Simulation summary

According to r2SCAN+rVV10, with polar phonons by Feynman's polaron, spinel Al2HgSe4 has an effective mass of the large electron polaron of 0.076 m₀.